Calculated properties

According to DD-RSH-CAM, N_Se in Ga2CuAgSe4 (space group I-4) has a transition level above valence band (0/-1) of 0.99 eV and a transition level below conduction band (0/-1) of 0.83 eV.
At the HSE06 hybrid DFT level, interstitial Cl in TaI2Cl3 (space group P-1) shows a transition level above valence band (+1/0) of 1.58 eV, a transition level below conduction band (+1/0) of 0.86 eV, a transition level above valence band (0/-1) of 1.66 eV and a transition level below conduction band (0/-1) of 0.79 eV.